First-principles data

1. Ra3Dy4O9 (P-62c), no spin: r2SCAN formation energy -3.38 eV/atom
2. CaSnF6 (Fm-3m): PBE calculated least direct gap 5.44 eV
3. Ba2InSbO6 (Fm-3m): r²SCAN+rVV10 calculated band gap 1.76 eV
4. NaCoS2 (Fd-3m): r2SCAN volume 15.6 Å³/atom